{"compound": "orthorhombic AlMg2Sc", "space_group": "Cmcm", "method": "r2SCAN", "average volume per atom [Å3/atom]": 20.4}